Calculated properties

Compound	System	Theory	Mean Born effective charge on Ce atoms [e]	Mean Born effective charge on Zr atoms [e]	Mean Born effective charge on O atoms [e]
polar o-ZrO₂ with 6.25% of the cations replaced by Ce	(001) film, equibiaxial strain +2%, one SQS realization, cell contents Zr₃₀Ce₂O₆₄	r2SCAN+rVV10	5.52	5.40	-2.70